Within PBEsol (partly with r2SCAN force constants) + T-matrix and Boltzmann transport, H in an interstitial position (H_{i}) in 4H-silicon carbide (space group P63mc, hexagonal) (polytype 4H, defect charge +1, defect conc. 1E20/cm3, excl. free-carrier scattering) (remark: the same calculation in r2SCAN missed its lab check on dopants that give free carriers; the defect's scattering is probably a little low; rough, as an atom is too loosely held to be harmonic; rough, as it relaxed to another structure than r2SCAN's; that move may be an artifact of one k-point; rough, as its distortion may be an artifact of one k-point) is found to have a lattice thermal conductivity perpendicular to the c axis at 300 K of 303 W/m-K and a lattice thermal conductivity along the c axis at 300 K of 270 W/m-K.